Computed values

formula & space group & theory & formation energy [eV/atom] \\
\hline
Co$_{21}$B$_6$Sb$_2$ & Fm$\bar{3}$m, no. 225 & r2SCAN & -0.1 \\
NaUCl$_4$ & C2/m, no. 12 & r²SCAN+rVV10 & -2.2 \\
MnPd7Sb2Te2 & I4/mmm & r2SCAN & -0.4 \\
CaIr3Si2 & Imma & r2SCAN & -0.9 \\
PbSnO$_4$ & Cmmm, no. 65 & r2SCAN & -1.4 \\
NaLaCdTe$_3$ & Cmcm, no. 63 & r²SCAN+rVV10 & -1.2 \\
PuO(OH) & P2$_1$/m, no. 11 & r2SCAN & -2.6 \\
Ti$_3$Mn$_2$Cu & P4/mmm, no. 123 & r2SCAN & -0.1 \\
RbHoCdBr6 & P-31c & r²SCAN+rVV10 & -1.7 \\
RbCeBr$_5$ & C2/c, no. 15 & r²SCAN+rVV10 & -1.8 \\
Ca3Ag & Pnma & r2SCAN & -0.2 \\
C$_{15}$H$_{16}$N$_2$O$_4$S & P$\bar{1}$, no. 2 & r²SCAN+rVV10 & -0.2 \\